DFT results

compound & symmetry & case & functional & remark & defect formation enthalpy ΔH$_{f}$ [eV] \\
\hline
La$_{2}$NiZnO$_{6}$ & No. 148 & neutral Zn monovacancy, 40-atom simulation cell, with respect to the elemental phases & DFT-PBE & doubtful: it includes the strain energy of another functional's geometry & 4.16 \\